Ni5Ga3 deposited on gallium nitride (0001) by r²SCAN with HSE06 band edges (remark: this method failed its lab check) -> electron barrier height 0.98 eV, hole barrier height 2.17 eV
Ag(111) on ZnTiO3(10−14) (ilmenite structure) by r²SCAN+rVV10 with HSE06 band edges -> electron barrier height 1.29 eV
Ti5Si4(001) on top of HgCdTe2(001) [zincblende (100)] by r²SCAN+rVV10 with HSE06 band edges (remark: this method failed a lab check: a barrier's change between two metals on one substrate) -> electron barrier height 0.01 eV, hole barrier height 0.42 eV
ScSi on Si(001), with segregated Bi by r²SCAN with HSE06 band edges (remark: this method failed its lab check) -> electron barrier height 0.27 eV, hole barrier height 0.85 eV
dysprosium deposited on aluminum arsenide (110) by r²SCAN with HSE06 band edges (remark: this method failed a lab check: a barrier's change between two contacts on one III–V crystal; this method failed a lab check: a barrier's change between two nitrides or other such compounds on Si or Ge; 4f levels left out) -> electron barrier height 0.81 eV, hole barrier height 1.18 eV
chromium(110)/sodium oxide (111) by r²SCAN+rVV10 with HSE06 band edges -> electron barrier height 2.42 eV
Al(111) on SrO(001) (rock salt structure) by r²SCAN+rVV10 with HSE06 band edges -> electron barrier height 1.28 eV
Hf2Cu deposited on silicon(110) by r²SCAN with HSE06 band edges (remark: this method failed its lab check) -> electron barrier height 0.32 eV, hole barrier height 0.80 eV